Compound; Case; Functional; Remark; TS1 electronic energy relative to the free reactants (Si-O bond forms) [kJ/mol]
H2NCH2CH2NH2-assisted aqueous reaction SiF3-N(SiH3)2 + H2O (Si–N cleavage, silicon nitride cluster model); associative pathway, 3 additional explicit waters, etchant concentration 1 mol/L; ωB97M-V/SMD//B3LYP-D4; "this method missed its lab check; no saddle was found, so a constrained structure stands in for it"; -24.6